* triclinic TaBiO4: r2SCAN elastic modulus c44 48.9 GPa, elastic modulus c55 77.0 GPa, elastic modulus c66 61.2 GPa, elastic modulus c14 8.4 GPa, elastic modulus c15 14.5 GPa, elastic modulus c16 21.6 GPa
* BaSrLa2 (P4mm): r2SCAN cell volume per atom 48.0 Å³/atom
* tetragonal MnTl2GeTe4 (No. 121): r2SCAN+rVV10 rigidity modulus 14.2 GPa, modulus of elasticity in tension 36.4 GPa, Poisson coefficient 0.28, density ρ 7.01 g/cm³, bulk modulus −V(∂P/∂V) 27.3 GPa, A_U 0.20
* orthorhombic TeOF2 (No. 29): r2SCAN+rVV10 electron band mass 0.71 m_e
* monoclinic SnAg2Ca8 (No. 12): r2SCAN Fermi-level DOS including spin-orbit effects 0.56 per eV per atom
* K3Nb3Si2O13 (P-62c): HSE06 computed direct gap E_g^dir 3.71 eV, computed band gap with SOC 3.70 eV
* orthorhombic Pt6MoTa (No. 25): r2SCAN L* value 81, color coordinate a* 1, b* coordinate in CIELAB colour space -2, CIELAB chroma C* 3
* orthorhombic GaIrRuY2 (No. 44): r2SCAN volume-normalised absorption cross-section of a small spherical particle in water over 400–700 nm 14 μm²/μm³, volume-normalised absorption cross-section of a small spherical particle in water over 700–1350 nm 5.7 μm²/μm³
* orthorhombic CuLaSrSe2S (No. 63): r2SCAN+rVV10 shifted to the HSE06 gap static refractive index n(0) 2.54, ε_∞ 6.43, n(589 nm) 2.74, optical birefringence (λ → ∞) 0.061, birefringence (λ = 589 nm) 0.049, direct-transition absorption onset at α = 1 × 10⁴ cm⁻¹ 2.58 eV
* monoclinic NiCaNa2F6 (No. 14): r2SCAN+U valence band effective density of states N_v at 300 K 2.5e+21 cm^-3, splitting between the top valence band and the next same-spin band 0.00 eV, energy separation between the spin-up and spin-down valence-band maxima 0.14 eV
* tetragonal AuRh4Ca2Sb3 (No. 115), 121Sb Mössbauer spectrum: r2SCAN ⟨δ⟩ relative to InSb 1.69 mm/s
* orthorhombic CdRa2As2 (No. 36): r2SCAN+rVV10 shifted to the HSE06 gap refractive index along the a axis at 589 nm 3.88, refractive index n along [010] at λ = 589 nm 3.54, refractive index n_c at 589 nm 3.66
* rhombohedral Al3AuZr2 (No. 166): r2SCAN Zr magnetic moment 0.26 Bohr magnetons
* tetragonal PtLaCaSr2 (No. 123): r2SCAN volume-normalised absorption cross-section of a small spherical particle in water over 400–700 nm 46 μm²/μm³, volume-normalised absorption cross-section of a small spherical particle in water over 700–1350 nm 6.5 μm²/μm³
* trigonal Hg3TeS2F6 (No. 164): r2SCAN+rVV10 electron band mass 1.60 m_e
* monoclinic SnRhLa4 (No. 15): r2SCAN 5d-projected local density of states at the Fermi level per eV per lanthanum atom 0.83, 4f-projected local density of states at the Fermi level per eV per lanthanum atom 0.10, 4d-projected local density of states at the Fermi level per eV per rhodium atom 0.15, 5s-projected local density of states at the Fermi level per eV per tin atom 0.021, 5p-projected local density of states at the Fermi level per eV per tin atom 0.23